First-principles data

According to TASK on r²SCAN geometries, heavily beryllium-doped GaAlAs$_2$ (P-4m2) with 12.5% aluminum-site substitution (1.4×10²¹ cm⁻³) (ordered alloy supercell, periodic charge-neutral doping, pristine r2SCAN lattice constants, SOC not included) (remark: not checked against measurements) has a Fermi level depth below the valence band maximum (undoped host, rigid-band approximation, same hole concentration) of 0.296 eV and a DOS at the Fermi level in the rigid-band approximation (undoped host, same hole density) of 7.4e+21 per eV per cm³.
According to DFT (r2SCAN), InAlP$_2$ (P-4m2) doped with magnesium to 6.8×10²⁰ cm⁻³ (6.25% of the indium sites) (ordered alloy supercell, periodic charge-neutral doping, pristine r2SCAN lattice constants, SOC not included) (remark: not checked against measurements) has a valence band maximum relative to the Fermi level of 0.198 eV and a depth of E$_F$ below the CB edge of 2.136 eV.
According to DFT (r2SCAN), heavily magnesium-doped InAlP$_2$ (P-4m2) with 12.5% indium-site substitution (1.4×10²¹ cm⁻³) (ordered alloy supercell, periodic charge-neutral doping, pristine r2SCAN lattice constants, SOC not included) (remark: not checked against measurements) has a valence band maximum relative to the Fermi level of 0.260 eV and a depth of E$_F$ below the CB edge of 2.230 eV.
At the DFT (r2SCAN) level, SiGe (F-43m) with Tl replacing 1.56% of the Si atoms (3.7×10²⁰ cm⁻³) (ordered alloy supercell, periodic charge-neutral doping, pristine r2SCAN lattice constants, SOC not included) (remark: not checked against measurements) shows a valence band maximum relative to the Fermi level of 0.178 eV and a depth of E$_F$ below the CB edge of 0.830 eV.
According to LAK on r²SCAN geometries, Ge-doped BAs (F-43m, 3.12% of As sites substituted, 1.1×10²¹ cm⁻³) (periodically doped with neutral impurities, r2SCAN cell parameters from before doping, excluding SOC) (remark: not checked against measurements) has a valence band maximum relative to the Fermi level of 0.371 eV and a depth of E$_F$ below the CB edge of 2.018 eV.
At the TASK on r²SCAN geometries level, GaSb (F-43m) with Zn on 3.12% of the Ga sites (5.5×10²⁰ cm⁻³) (periodic array of neutral dopants, at the undoped r2SCAN+rVV10 lattice, no spin-orbit coupling) (remark: not checked against measurements) shows a Fermi level depth below the valence band maximum (undoped host, rigid-band approximation, same hole concentration) of 0.272 eV and a DOS at the Fermi level in the rigid-band approximation (undoped host, same hole density) of 3.2e+21 per eV per cm³.
At the LAK on r²SCAN+rVV10 geometries level, γ-InSe in space group R3m with P on 3.12% of its Se sites, N(P) = 5.3×10²⁰ cm⁻³ (bulk layered crystal, periodic neutral dopants, site beside 3 In (lower half of its layer, along z), undoped r2SCAN+rVV10 lattice, site symmetry 3m, no SOC) (remark: not checked against measurements; another form is close in energy, and other methods may prefer it) shows a valence band maximum relative to the Fermi level of 0.274 eV and a depth of E$_F$ below the CB edge of 1.345 eV.
According to HSE06 on r²SCAN geometries, C-doped BAs (F-43m, 6.25% of As sites substituted, 2.3×10²¹ cm⁻³) (periodically doped with neutral impurities, r2SCAN cell parameters from before doping, excluding SOC) (remark: not checked against measurements) has a Fermi level depth below the valence band maximum (undoped host, rigid-band approximation, same hole concentration) of 0.592 eV and a DOS at the Fermi level in the rigid-band approximation (undoped host, same hole density) of 6.4e+21 per eV per cm³.
At the LAK on r²SCAN geometries level, ZnTe (F-43m) with Na on 3.12% of the Zn sites (5.6×10²⁰ cm⁻³) (periodic array of neutral dopants, at the undoped r2SCAN+rVV10 lattice, no spin-orbit coupling) (remark: not checked against measurements) shows a Fermi level depth below the valence band maximum (undoped host, rigid-band approximation, same hole concentration) of 0.161 eV and a DOS at the Fermi level in the rigid-band approximation (undoped host, same hole density) of 5.2e+21 per eV per cm³.
At the LAK on r²SCAN geometries level, GaSb (F-43m) with Ca replacing 3.12% of the Ga atoms (5.5×10²⁰ cm⁻³) (neutral dopants repeated periodically, r2SCAN-rVV10 lattice constants of the undoped host, site symmetry 3m, SOC neglected) (remark: not checked against measurements; another form is close in energy, and other methods may prefer it) shows a valence band maximum relative to the Fermi level of 0.220 eV and a depth of E$_F$ below the CB edge of 0.923 eV.
At the DFT (r2SCAN) level, InP (F-43m) with Mn replacing 3.12% of the In atoms (6.1×10²⁰ cm⁻³) (neutral dopants repeated periodically, r2SCAN-rVV10 lattice constants of the undoped host, site symmetry -43m, SOC neglected) (remark: not checked against measurements) shows a Fermi level depth below the valence band maximum (undoped host, rigid-band approximation, same hole concentration) of 0.175 eV and a DOS at the Fermi level in the rigid-band approximation (undoped host, same hole density) of 5.3e+21 per eV per cm³.
At the LAK on r²SCAN geometries level, InAlP2 (P-4m2) with Be on 3.12% of the Al sites (3.4×10²⁰ cm⁻³) (ordered alloy, periodic array of neutral dopants, at the undoped r2SCAN lattice, no spin-orbit coupling) (remark: not checked against measurements) shows a Fermi energy below the valence band edge for jellium doping of the pure host to the same hole density of 0.141 eV.
According to TASK on r²SCAN geometries, Be-doped SiGe (F-43m, 6.25% of Si sites substituted, 1.5×10²¹ cm⁻³) (ordered alloy supercell, periodic charge-neutral doping, pristine r2SCAN lattice constants, SOC not included) (remark: not checked against measurements; the Fermi level is uncertain) has a valence band maximum relative to the Fermi level of 0.776 eV and a depth of E$_F$ below the CB edge of 1.751 eV.
According to DFT (r2SCAN), InSb (F-43m) with Mg replacing 3.12% of the In atoms (4.5×10²⁰ cm⁻³) (regular array of uncharged dopant atoms, r2SCAN+rVV10-optimized cell of the undoped host, spin-orbit effects omitted) (remark: not checked against measurements) has a Fermi level depth below the valence band maximum (undoped host, rigid-band approximation, same hole concentration) of 0.200 eV and a DOS at the Fermi level in the rigid-band approximation (undoped host, same hole density) of 3.6e+21 per eV per cm³.
According to TASK on r²SCAN+rVV10 geometries, γ-InSe (R3m) with Zn on 2% of the In sites (3.4×10²⁰ cm⁻³) (bulk layered crystal, periodic array of neutral dopants, site beside 3 Se and 1 In (in its layer's lower half, along z), at the undoped r2SCAN+rVV10 lattice, site symmetry 3m, no spin-orbit coupling) (remark: not checked against measurements; another form is close in energy, and other methods may prefer it) has a Fermi level depth below the valence band maximum (undoped host, rigid-band approximation, same hole concentration) of 0.248 eV and a DOS at the Fermi level in the rigid-band approximation (undoped host, same hole density) of 2.3e+21 per eV per cm³.
According to TASK on r²SCAN geometries, GaSb (F-43m) with C replacing 1.56% of the Sb atoms (2.7×10²⁰ cm⁻³) (regular array of uncharged dopant atoms, r2SCAN+rVV10-optimized cell of the undoped host, spin-orbit effects omitted) (remark: not checked against measurements) has a Fermi level depth below the valence band maximum (undoped host, rigid-band approximation, same hole concentration) of 0.175 eV and a DOS at the Fermi level in the rigid-band approximation (undoped host, same hole density) of 2.5e+21 per eV per cm³.
According to TASK on r²SCAN geometries, BAs (F-43m) with Mg replacing 1.56% of the B atoms (5.7×10²⁰ cm⁻³) (periodically doped with neutral impurities, r2SCAN cell parameters from before doping, excluding SOC) (remark: not checked against measurements) has a valence band maximum relative to the Fermi level of 0.235 eV and a depth of E$_F$ below the CB edge of 1.680 eV.
At the TASK on r²SCAN geometries level, AlSb (F-43m) with Ge on 3.12% of the Sb sites (5.4×10²⁰ cm⁻³) (periodic array of neutral dopants, at the undoped r2SCAN+rVV10 lattice, no spin-orbit coupling) (remark: not checked against measurements) shows a valence band maximum relative to the Fermi level of 0.176 eV and a depth of E$_F$ below the CB edge of 2.221 eV.
According to TASK on r²SCAN geometries, InSb (F-43m) with Ge replacing 6.25% of the Sb atoms (9.0×10²⁰ cm⁻³) (regular array of uncharged dopant atoms, r2SCAN+rVV10-optimized cell of the undoped host, spin-orbit effects omitted) (remark: not checked against measurements) has a Fermi energy below the valence band edge for jellium doping of the pure host to the same hole density of 0.322 eV.
According to TASK on r²SCAN+rVV10 geometries, 2H-MoS$_2$ (P63/mmc) with a substitutional Nb_Mo density of 5.8×10²⁰ cm⁻³ (3.12% of the Mo sublattice) (bulk layered material, ordered neutral dopants, lattice constants fixed at pristine r2SCAN+rVV10 values, SOC neglected) (remark: not checked against measurements) has a valence band maximum relative to the Fermi level of 0.307 eV and a depth of E$_F$ below the CB edge of 1.490 eV.
At the DFT (r2SCAN) level, InAs (F-43m) with Ca replacing 3.12% of the In atoms (5.6×10²⁰ cm⁻³) (regular array of uncharged dopant atoms, r2SCAN+rVV10-optimized cell of the undoped host, spin-orbit effects omitted) (remark: not checked against measurements) shows a Fermi energy below the valence band edge for jellium doping of the pure host to the same hole density of 0.181 eV.
At the LAK on r²SCAN+rVV10 geometries level, 2H-MoS2 (P63/mmc) with Sb on 1% of the S sites (3.7×10²⁰ cm⁻³) (bulk layered crystal, periodic array of neutral dopants, at the undoped r2SCAN+rVV10 lattice, no spin-orbit coupling) (remark: not checked against measurements) shows a Fermi energy below the valence band edge for jellium doping of the pure host to the same hole density of 0.243 eV.
At the HSE06 on r²SCAN geometries level, Mg-doped BAs (F-43m, 3.12% of B sites substituted, 1.1×10²¹ cm⁻³) (periodically doped with neutral impurities, r2SCAN cell parameters from before doping, excluding SOC) (remark: not checked against measurements) shows a Fermi level depth below the valence band maximum (undoped host, rigid-band approximation, same hole concentration) of 0.385 eV and a DOS at the Fermi level in the rigid-band approximation (undoped host, same hole density) of 4.7e+21 per eV per cm³.
At the TASK on r²SCAN geometries level, C-doped GaSb (F-43m, 6.25% of Sb sites substituted, 1.1×10²¹ cm⁻³) (regular array of uncharged dopant atoms, r2SCAN+rVV10-optimized cell of the undoped host, spin-orbit effects omitted) (remark: not checked against measurements) shows a Fermi level depth below the valence band maximum (undoped host, rigid-band approximation, same hole concentration) of 0.415 eV and a DOS at the Fermi level in the rigid-band approximation (undoped host, same hole density) of 4.5e+21 per eV per cm³.
At the DFT (r2SCAN) level, 0.781 at.% Mg-substituted Ge (Fd-3m, impurity density 3.4×10²⁰ cm⁻³) (non-SOC calculation, ordered array of neutral impurities, host at its undoped r2SCAN lattice constants, conduction band edge defined at L) (remark: not checked against measurements; the band is ill-defined at some k-points) shows a valence band maximum relative to the Fermi level of 0.254 eV and a depth of E$_F$ below the CB edge of 0.602 eV.
At the LAK on r²SCAN geometries level, Si (Fd-3m) with In on 0.781% of the Si sites (3.9×10²⁰ cm⁻³) (periodic array of neutral dopants, at the undoped r2SCAN lattice, no spin-orbit coupling) (remark: not checked against measurements) shows a Fermi energy below the valence band edge for jellium doping of the pure host to the same hole density of 0.163 eV.
At the LAK on r²SCAN geometries level, GaSb (F-43m) with Cd on 6.25% of the Ga sites (1.1×10²¹ cm⁻³) (periodic array of neutral dopants, at the undoped r2SCAN+rVV10 lattice, no spin-orbit coupling) (remark: not checked against measurements) shows a valence band maximum relative to the Fermi level of 0.359 eV and a depth of E$_F$ below the CB edge of 1.065 eV.
According to HSE06 on r²SCAN geometries, Mg-doped AlAs (F-43m, 6.25% of Al sites substituted, 1.4×10²¹ cm⁻³) (periodically doped with neutral impurities, r2SCAN cell parameters from before doping, excluding SOC) (remark: not checked against measurements) has a Fermi energy below the valence band edge for jellium doping of the pure host to the same hole density of 0.241 eV.
According to TASK on r²SCAN geometries, Si-doped BP (F-43m, 6.25% of P sites substituted, 2.7×10²¹ cm⁻³) (periodically doped with neutral impurities, r2SCAN cell parameters from before doping, excluding SOC) (remark: not checked against measurements; the Fermi level is uncertain) has a valence band maximum relative to the Fermi level of 0.561 eV and a depth of E$_F$ below the CB edge of 1.903 eV.
According to TASK on r²SCAN geometries, GaAs (F-43m) with Hg on 6.25% of the Ga sites (1.4×10²¹ cm⁻³) (periodic array of neutral dopants, at the undoped r2SCAN lattice, no spin-orbit coupling) (remark: not checked against measurements) has a valence band maximum relative to the Fermi level of 0.309 eV and a depth of E$_F$ below the CB edge of 1.686 eV.
According to DFT (r2SCAN), AlP (F-43m) with Mg replacing 3.12% of the Al atoms (7.6×10²⁰ cm⁻³) (periodically doped with neutral impurities, r2SCAN cell parameters from before doping, excluding SOC) (remark: not checked against measurements) has a Fermi level depth below the valence band maximum (undoped host, rigid-band approximation, same hole concentration) of 0.129 eV and a DOS at the Fermi level in the rigid-band approximation (undoped host, same hole density) of 8.5e+21 per eV per cm³.
At the DFT (r2SCAN) level, GaAlAs$_2$ (P-4m2) doped with beryllium to 6.8×10²⁰ cm⁻³ (6.25% of the gallium sites) (ordered alloy supercell, periodic charge-neutral doping, pristine r2SCAN lattice constants, SOC not included) (remark: not checked against measurements) shows a valence band maximum relative to the Fermi level of 0.179 eV and a depth of E$_F$ below the CB edge of 1.650 eV.